Nb2IrAl3 (10-10) surface (space group P63/mmc), 8.9-Å-thick slab | r2SCAN | density of states within about 0.2 eV of the Fermi level: 0.459 states/eV per atom
Pd3Au4 (space group Immm) | r²SCAN+SOC | density of states within about 0.2 eV of the Fermi level: 0.473 states/eV per atom
Pd3Ag4 (space group Immm) | WC | density of states within about 0.2 eV of the Fermi level: 0.372 states/eV per atom
ZrAuIn (11-20) surface (space group P63mc), 9.1-Å-thick slab | HISS | density of states within about 0.2 eV of the Fermi level: 0.514 states/eV per atom